{"formula": "the gas-phase dissociation MgCp(CF3)⁻ → Mg(CF3) + Cp⁻", "xc": "ωB97M-V//ωB97X-D3(BJ)", "remark": "not checked against measurements", "D(0 K) [eV]": 2.24}
{"formula": "gas-phase dissociation Co(CO)(NO)(NMe3)⁺ → Co(CO)(NMe3) + NO⁺", "xc": "ωB97M-V//ωB97X-D3(BJ)", "remark": "not checked against measurements; spin-contaminated", "D(0 K) [eV]": 4.65}
{"formula": "gas-phase dissociation W(CO)5(PMe3)⁺ → W(CO)4(PMe3) + CO⁺", "xc": "ωB97M-V//ωB97X-D3(BJ)", "remark": "not checked against measurements; far from the other functionals", "D(0 K) [eV]": 8.99}
{"formula": "the gas-phase dissociation CoCl2(thf)⁺ → CoCl(thf)⁺ + Cl", "case": "thf: tetrahydrofuran", "xc": "ωB97M-V//ωB97X-D3(BJ)", "remark": "not checked against measurements", "D(0 K) [eV]": 1.78}
{"formula": "gas-phase dissociation InH2(SMe)⁺ → InH2 + SMe⁺ (rearranged)", "xc": "ωB97M-V//ωB97X-D3(BJ)", "remark": "not checked against measurements", "D(0 K) [eV]": 2.49}
{"formula": "gas-phase dissociation SeH(OSiMe3)⁺ → Se(OSiMe3) + H⁺", "xc": "ωB97M-V//ωB97X-D3(BJ)", "remark": "not checked against measurements", "D(0 K) [eV]": 8.14}
{"formula": "gas-phase dissociation TiCl4(py)⁻ → TiCl4⁻ + pyridine", "case": "py: pyridine", "xc": "ωB97M-V//ωB97X-D3(BJ)", "remark": "not checked against measurements; far from the other functionals", "D(0 K) [eV]": 0.37}
{"formula": "gas-phase dissociation Zr(vinyl)(NMe2)3⁺ (rearranged) → Zr(vinyl)(NMe2)2⁺ + NMe2", "xc": "ωB97M-V//ωB97X-D3(BJ)", "remark": "not checked against measurements", "D(0 K) [eV]": 2.16}
{"formula": "gas-phase dissociation GaMe2(PH3)⁻ (in loosely held pieces) → GaMe(PH3)⁻ + CH3", "xc": "ωB97M-V//ωB97X-D3(BJ)", "remark": "not checked against measurements; a structure keeps a stray imaginary mode", "D(0 K) [eV]": 2.53}
{"formula": "the gas-phase dissociation Y(iPr)Cl2⁻ → Y(iPr)Cl + Cl⁻", "xc": "ωB97M-V//ωB97X-D3(BJ)", "remark": "not checked against measurements", "D(0 K) [eV]": 2.81}
{"formula": "gas-phase dissociation WCl5(py)⁺ → WCl4(py)⁺ + Cl", "case": "py: pyridine", "xc": "ωB97M-V//ωB97X-D3(BJ)", "remark": "not checked against measurements; far from the other functionals", "D(0 K) [eV]": 2.00}
{"formula": "gas-phase dissociation YEt2(OH)⁻ (rearranged) → YEt(OH)⁻ + C2H5", "xc": "ωB97M-V//ωB97X-D3(BJ)", "remark": "not checked against measurements", "D(0 K) [eV]": 2.23}